Calculated properties

r2SCAN+rVV10 gives monoclinic Ge2NiOsSi2Y2 [#6] (remark: doubtful: it includes the strain energy of another functional's geometry) an excess enthalpy over a mechanical mixture of Amm2 Y2OsNiGe4 and Amm2 Y2OsNiSi4 of 1.259 meV/atom.